Calculated properties

r2SCAN gives ScMg3Pt4 intermetallic (space group Pmma) a Mg–Pt nearest-neighbor distance of 2.74 Å and a Sc–Pt nearest-neighbor distance of 2.77 Å.